First-principles data

a-InGaZnO4 at a low density of 5.24 g/cm³, O atom (bonded to 2 In and 2 Zn; 3.72 Å from the defect) at interstitial H (charge +1; as a hydroxyl; nearest metals Ga at 2.4 Å, Zn at 2.5 Å, In at 2.9 Å, Zn at 2.9 Å and Zn at 3.0 Å) by HSE06 on r2SCAN geometries (remark: such values missed their lab check; a learned potential made the glass; includes a lasting rearrangement of the glass) => ¹⁷O quadrupole coupling C_Q (eQV_zz/h) 1.52 MHz